Calculated properties

[rev-vdW-DF2] CH3CCHCCH3 on the Al/Sc-terminated (111) surface of Al3Sc: smallest bond length between C of the adsorbate and Sc of the surface = 2.34 Å, smallest bond length between H of the adsorbate and Sc of the surface = 2.17 Å, smallest bond length between C of the adsorbate and Al of the surface = 2.17 Å, maximum C-C bond length within the adsorbate = 1.53 Å
[GGA-PBEsol] polar orthorhombic (Pca21) ZrO2 with Ti on 12.5% of the cation sites, (111) film at -2% biaxial strain, one quasi-random Zr28Ti4O64 cell, single domain, axis 1 the long one and 3 along the polarization as counted from fluorite (remark: not checked against measurements): effective thin-film piezoelectric coefficient d33,f (substrate-clamped, along the surface normal) = -3.55 pm/V